DFT results

At the HSE06 level, the Fe7Co2(10-10) surface in P-3m1, No. 164 (3.4 Å thick film) (remark: doubtful: it includes the strain energy of another functional's geometry) shows a surface energy of 2.41 J/m2.
According to PET-OMAD-S (machine-learned potential), Hf4CuZn3 in P4/mmm, No. 123 (remark: without LO-TO splitting) has a highest zone-center phonon frequency of 173 cm-1.
At the SG4 level, the Ti5Cr(1 0 0) surface in Cmmm, No. 65 (8.9 Å thick film) shows a work function of 4.00 eV.
According to PET-OMat-S (machine-learned potential), CoNiIr2 in P4/mmm, No. 123 has a volume of 12.7 Å³/atom.
At the HSE06 level, La6Ru2Zn in C2/m, No. 12 shows a density of states within about 0.2 eV of the Fermi level of 0.819 states/eV per atom.
According to r2SCAN+D3(BJ), a sheet of PuI3 in Cmcm (1 layer) has an electron affinity of 5.30 eV.
At the N12 level, a Re atom occupying a Co lattice site in L12 TiCo3 in Pm-3m, No. 221 (8.33% Re-doped) shows a density of states within about 0.4 eV of the Fermi level of 1.175 states/eV per atom, a net spin moment of the cell of 0.046 μB and a largest spin moment on one atom of 0.016 μB.
According to LDA, W3Mo2Ge2Si8 in C2/m, No. 12 has a calculated band gap of 0.00 eV.
At the LDA level, Ni substituting for Pd in Hf4IrPd in P4/mcc (1 in 4) shows a density of states within about 0.4 eV of the Fermi level of 1.116 states/eV per atom.
At the optB88-vdW level, a Bi atom occupying a Mo lattice site (site 1 of 2) in WMoSeTe3 in P3m1, No. 156 (1/6 substitution) shows a calculated gap between filled and empty levels of 0.000 eV.
According to PET-MAD-S 1.6 (machine-learned potential), the Cd3ZnS3Te(0 1 0) surface in Cm, No. 8 (8.3 Å thick film) has a surface energy of 0.26 J/m2.
According to PET-OMat-S (machine-learned potential), In6AlGaAs6P2 in I4/mmm, No. 139 has a formation energy of -0.02 eV/atom.
At the SevenNet-0 (machine-learned potential) level, the ScRuNiSi2(1 0 0) surface in I-4m2, No. 119 (7.7 Å thick film) shows a surface energy of 1.57 J/m2.
According to HSE06, the CuBiSF2(1 1 0) surface in Cmcm, No. 63 (11.0 Å thick film) has a calculated smallest direct gap of 3.550 eV.
At the LDA level, the K2SnBr4(1 1 0) surface in C2/m, No. 12 (8.1 Å thick film) shows a calculated smallest direct gap of 3.049 eV.
At the rVV10 level, a neutral Cr vacancy in CrI3 in P-31m (24-atom cell, Cr-rich) shows a formation energy of 2.62 eV.